Calculated properties

- VTaRh₆ (P4/mmm): r2SCAN density 12.64 g/cm³, mean distance to the nearest neighbour 2.675 Å, lattice constant a 5.409 Å, lattice constant c 3.814 Å, mean distance from the Ta site to its 12 nearest neighbours 2.719 Å
- ordered Na₂LiP₀.₅Sb₀.₅ (Amm2): r2SCAN density 2.242 g/cm³, mean distance to the nearest neighbour 2.725 Å, lattice constant a 5.484 Å, lattice constant b 8.934 Å, lattice constant c 7.816 Å, mean distance from the Li site to its 4 nearest neighbours 2.619 Å
- PtAgCu2 (P4mm): PBEsol density 13.16 g/cm³, mean distance to the nearest neighbour 2.540 Å, lattice constant a 2.795 Å, mean distance from the Pt site to its 12 nearest neighbours 2.739 Å
- SrAgGaN (P4/nmm): r2SCAN density 6.094 g/cm³, mean distance to the nearest neighbour 2.213 Å, lattice constant a 3.922 Å, lattice constant c 9.893 Å, mean distance from the Ag site to its 8 nearest neighbours 2.732 Å
- Mg₂Hf₃Cu (P4/mmm): r2SCAN density 8.998 g/cm³, mean distance to the nearest neighbour 2.925 Å, lattice constant a 3.051 Å, lattice constant c 12.84 Å, mean distance from the Hf site to its first shell of neighbours 3.074 Å
- ordered Hg₀.₂₅Mg₀.₅Zn₀.₂₅Se₀.₂₅Te₀.₇₅ (Amm2): HSE06 density 5.176 g/cm³, mean distance to the nearest neighbour 2.675 Å, lattice constant a 4.448 Å, lattice constant b 8.958 Å, lattice constant c 12.50 Å, mean distance from Zn to its 4 nearest neighbours 2.654 Å
- Hg4CdSe2Te3 (Imm2): r2SCAN density 7.339 g/cm³, mean distance to the nearest neighbour 2.761 Å, lattice constant a 4.554 Å, lattice constant b 4.556 Å, lattice constant c 31.75 Å, mean distance from the Cd site to its 4 nearest neighbours 2.755 Å
- Ni₂AuPb (Fm-3m): r2SCAN density 14.18 g/cm³, mean distance to the nearest neighbour 2.707 Å, lattice constant a 6.251 Å, mean distance from the Pb site to its 8 nearest neighbours 2.707 Å
- LaMgGa2Al (I-4m2): r2SCAN density 5.118 g/cm³, mean distance to the nearest neighbour 2.738 Å, lattice constant a 4.356 Å, lattice constant c 11.27 Å, mean distance from the Mg site to its 4 nearest neighbours 2.684 Å
- MgNdCo₂P₂ (P-3m1): PBEsol density 6.583 g/cm³, mean distance to the nearest neighbour 2.417 Å, lattice constant a 3.938 Å, lattice constant c 6.544 Å, mean distance from the Nd site to its 14 nearest neighbours 3.143 Å
- BaRh₃Ge₂ (P6/mmm): r2SCAN density 8.954 g/cm³, mean distance to the nearest neighbour 2.649 Å, lattice constant a 5.862 Å, lattice constant c 3.685 Å, mean distance from the Ge site to its 6 nearest neighbours 2.502 Å
- MgYLu₂O (P4/mmm): r2SCAN density 7.480 g/cm³, mean distance to the nearest neighbour 2.555 Å, lattice constant a 4.693 Å, lattice constant c 4.829 Å, mean distance from the Lu site to its 2 nearest neighbours 2.347 Å